DFT results

Q: What does phonons alone in r²SCAN, at 300 K give for LaThP2 in P4/mmm?
A: The electron λ_mfp (300 K, r2SCAN) is 11.7 nm.

Task: estimate the phonons alone in r²SCAN, at 300 K result for Cd2Yb in P6/mmm.
Answer: electron λ_mfp (300 K, r2SCAN) 6.6 nm

Task: estimate the phonons alone in r²SCAN, at 300 K result for MgZrIr2 in Fm-3m.
Answer: electron λ_mfp (300 K, r2SCAN) 117.5 nm

Task: estimate the phonons alone in r²SCAN, at 300 K result for fluorite-type CoSi2 in Fm-3m.
Answer: electron λ_mfp (300 K, r2SCAN) 11.0 nm

Task: estimate the phonons alone in r²SCAN, at 300 K result for Zn3CuRhCa in P-6m2.
Answer: electron λ_mfp (300 K, r2SCAN) 10.1 nm

Task: estimate the phonons alone in r²SCAN, at 300 K result for Ir3Sc3SiP2 in P-62m.
Answer: electron λ_mfp (300 K, r2SCAN) 4.8 nm

Task: estimate the phonons alone in r²SCAN, at 300 K result for BaPtC3 in P6/mmm.
Answer: electron λ_mfp (300 K, r2SCAN) 36.0 nm

Q: What does phonons alone in r²SCAN, at 300 K give for MgPdAg in P4mm?
A: The electron λ_mfp (300 K, r2SCAN) is 31.1 nm.

Task: estimate the phonons alone in r²SCAN, at 300 K result for TiAsTe in Immm.
Answer: electron λ_mfp (300 K, r2SCAN) 22.1 nm

Q: What does phonons alone in r²SCAN, at 300 K give for Pd2SrAs2 in I4/mmm?
A: The electron λ_mfp (300 K, r2SCAN) is 5.4 nm.

Q: What does phonons alone in r²SCAN, at 300 K give for NiPo in P63/mmc?
A: The electron λ_mfp (300 K, r2SCAN) is 7.7 nm.

Task: estimate the phonons alone in r²SCAN, at 300 K result for Pd3ScLi in Cmmm.
Answer: electron λ_mfp (300 K, r2SCAN) 24.1 nm

Q: What does phonons alone in r²SCAN, at 300 K give for ScTi2B4C in R-3m?
A: The electron λ_mfp (300 K, r2SCAN) is 17.7 nm.

Task: estimate the phonons alone in r²SCAN, at 300 K result for Cu2K3S3 in P-62m.
Answer: electron λ_mfp (300 K, r2SCAN) 5.2 nm

Q: What does phonons alone in r²SCAN, at 300 K give for Pt3CdGa2 in P6/mmm?
A: The electron λ_mfp (300 K, r2SCAN) is 16.0 nm.

Task: estimate the phonons alone in r²SCAN, at 300 K result for ThNaH4 in P4/mmm.
Answer: electron λ_mfp (300 K, r2SCAN) 7.2 nm